Simulation summary

When a Ga atom (bonded to 5 O; 3.44 Å from the defect) at interstitial H (charge -1; as a hydroxyl; nearest metals Zn at 2.6 Å, Zn at 2.7 Å, In at 2.7 Å, In at 2.9 Å and Zn at 3.4 Å) in glassy InGaZnO₄ is calculated with r²SCAN (remark: not checked against measurements; a learned potential made the glass; it may ionize in a larger cell; metals trap two of the electrons, and in HSE06 such forms are almost never as stable as charge +1; without the cell's charged background, about 0.2 eV higher per unit of positive charge; with the core hole its sign may differ), the initial-state gallium 1s core-electron binding energy minus its mean value in the film without defects is 0.01 eV and the initial-state Ga 1s core-level binding energy shift relative to the same atom in the defect-free structure is -0.06 eV.